Calculated properties

Crystal; Case; Method; Isotropic ⁹Be hyperfine coupling a [MHz]; Axial ⁹Be hyperfine coupling b (A∥ = a + 2b) [MHz]; Quadrupole coupling eQVzz/h of ⁹Be [MHz]; Net spin on the atom (in its Voronoi cell) [electrons]
diamond (C); substitutional Be (BeC), charge -1, spin 1/2, about C3v symmetry, nucleus: Be with 4 C at 1.63 to 1.79 Å, part of the defect, 1.79 Å from the atom with the most spin; PBEsol on HSE06 geometries; -3.09; -3.13; 1.77; 0.106